bare W(110), reaction HfCl4 → HfCl3* + Cl* at a full inhibitor layer of 1-hexyne (bound by BuCCH → C6H9* + ½ H2; 5.4 per nm²), 1.48 nm² cell, gas at 10 Pa by transition-state theory on rev-vdW-DF2//r²SCAN+rVV10 (remark: not checked against measurements; from a constrained structure, not a true saddle; other bonds change too; the inhibitors move aside, over an unknown barrier; the top may be a constrained point on the way into the layer; with estimated vibrations) → lg(k_rev/s⁻¹), T = 250 °C 7.6